Computed values

Crystal, Symmetry, Case, Theory, Defect formation energy [eV]
Ir1 Li2 O6 Re1, R3, "Liᵢ (q = 0), 40-atom simulation cell, with respect to the elemental phases", SevenNet-l3i5 (machine-learned potential), -1.8